Computed values

Formula, Symmetry, Case, Functional, Result, expt.
CuBe, "R3̄m, rhombohedral", -, DFT (PBEsol), C33 333.6 GPa; C44 65.89 GPa; isotropic Poisson ratio (VRH) 0.290; polycrystalline longitudinal sound velocity 6.348 km s⁻¹; polycrystalline transverse sound velocity 3.452 km s⁻¹; Debye characteristic temperature from elastic data 541.8 K, -
AuSc, "R3̄m, rhombohedral", -, DFT (PBEsol), C33 192.3 GPa; C44 36.86 GPa; frequency of the highest optical mode at Γ in the computed cell 205.9 cm-1; isotropic Poisson ratio (VRH) 0.340; polycrystalline longitudinal sound velocity 4.038 km s⁻¹; polycrystalline transverse sound velocity 1.988 km s⁻¹, -
Al₃BN₂P₂, "P4̄m2, tetragonal", -, DFT (PBEsol), C33 211.9 GPa; C44 121.6 GPa; isotropic Poisson ratio (VRH) 0.246; Vickers hardness H_V from an empirical formula 14.02 GPa; polycrystalline longitudinal sound velocity 9.688 km s⁻¹; polycrystalline transverse sound velocity 5.623 km s⁻¹, -
TiWAlC, P63mc, -, DFT (PBEsol), C33 333.0 GPa; C44 149.9 GPa; isotropic Poisson ratio (VRH) 0.211; polycrystalline longitudinal sound velocity 6.550 km s⁻¹; polycrystalline transverse sound velocity 3.963 km s⁻¹; Debye characteristic temperature from elastic data 552.6 K, -
VTi₂CN₂, "I4/mmm, tetragonal", -, r2SCAN meta-GGA, "C33 542.6 GPa; C44 180.3 GPa; ħω_p (directional average) 5.754 eV; ħω_p,ab 6.802 eV; Drude plasma frequency for light polarized along c 2.608 eV; direction-averaged resistivity scaling figure of merit (ρ_0λ) 8.439 10⁻¹⁶ Ω m²", -
Al₂W₃Ti₃, "R32, rhombohedral", -, r2SCAN meta-GGA, C33 280.1 GPa; C44 78.26 GPa; isotropic Poisson ratio (VRH) 0.326; polycrystalline longitudinal sound velocity 5.286 km s⁻¹; polycrystalline transverse sound velocity 2.684 km s⁻¹; Debye characteristic temperature from elastic data 357.3 K, -
MgGeN₂, "P3m1, trigonal", -, DFT (PBEsol), C33 275.2 GPa; C44 53.99 GPa; isotropic Poisson ratio (VRH) 0.279; polycrystalline longitudinal sound velocity 7.310 km s⁻¹; polycrystalline transverse sound velocity 4.049 km s⁻¹; Debye characteristic temperature from elastic data 586.8 K, -
ScKO₂, "R3̄m, rhombohedral", -, BLYP, C33 187.2 GPa; C44 45.66 GPa; isotropic Poisson ratio (VRH) 0.233; polycrystalline longitudinal sound velocity 7.340 km s⁻¹; polycrystalline transverse sound velocity 4.329 km s⁻¹; Debye characteristic temperature from elastic data 586.5 K, -
CdS, P63mc, -, DFT (PBEsol), C33 96.82 GPa; C44 15.06 GPa; isotropic Poisson ratio (VRH) 0.370; polycrystalline longitudinal sound velocity 4.202 km s⁻¹; polycrystalline transverse sound velocity 1.909 km s⁻¹; Debye characteristic temperature from elastic data 219.6 K, "CdS (hexagonal, P63mc): Poisson's ratio 0.38 (293 K, polycrystal average from single-crystal data), Debye temperature 215 K; CdS (hexagonal, class 6mm, P63mc): transverse speed of sound 1800 m/s (piezoelectrically stiffened shear mode v4D); CdS (hexagonal, point group 6mm, P63mc): longitudinal speed of sound 4500 m/s (single crystal, extensional mode)"
BiTlS₂, "R3̄m, rhombohedral", -, DFT (PBEsol), C33 63.51 GPa; C44 31.83 GPa; isotropic Poisson ratio (VRH) 0.279; polycrystalline longitudinal sound velocity 3.260 km s⁻¹; polycrystalline transverse sound velocity 1.805 km s⁻¹; Debye characteristic temperature from elastic data 201.8 K, -
MoVHfC₂, "R3m, rhombohedral", -, r2SCAN meta-GGA, "C33 461.6 GPa; C44 120.7 GPa; ħω_p (directional average) 3.910 eV; ħω_p,ab 3.963 eV; Drude plasma frequency for light polarized along c 3.801 eV; direction-averaged resistivity scaling figure of merit (ρ_0λ) 17.15 10⁻¹⁶ Ω m²", -
ε-ZrH₂, -, -, DFT (PBEsol), C33 158.7 GPa; C44 39.82 GPa; isotropic Poisson ratio (VRH) 0.380; polycrystalline longitudinal sound velocity 5.737 km s⁻¹; polycrystalline transverse sound velocity 2.528 km s⁻¹; Debye characteristic temperature from elastic data 409.7 K, -
ZnCd₂S₃, "P3m1, trigonal", -, DFT (PBEsol), C33 115.5 GPa; C44 17.70 GPa; isotropic Poisson ratio (VRH) 0.357; polycrystalline longitudinal sound velocity 4.456 km s⁻¹; polycrystalline transverse sound velocity 2.103 km s⁻¹; Debye characteristic temperature from elastic data 248.2 K, -
Zn2STe, P-4m2, +1.5% biaxial strain in the (001) plane, DFT (PBEsol), "C33 76.67 GPa; C44 36.39 GPa; E_strained − E_unstrained 2.116 meV atom⁻¹; average in-plane normal stress (+ tensile, − compressive) 1.143 GPa; isotropic Poisson ratio (VRH) 0.298; polycrystalline longitudinal sound velocity 4.325 km s⁻¹", -
WVZrC₂, "R3m, rhombohedral", -, DFT (PBEsol), "C33 455.8 GPa; C44 126.3 GPa; ħω_p (directional average) 4.173 eV; ħω_p,ab 4.181 eV; Drude plasma frequency for light polarized along c 4.157 eV; direction-averaged resistivity scaling figure of merit (ρ_0λ) 15.02 10⁻¹⁶ Ω m²", -
Al₅WTi₂, "P4/mmm, tetragonal", -, DFT (PBEsol), C33 209.4 GPa; C44 96.79 GPa; isotropic Poisson ratio (VRH) 0.274, -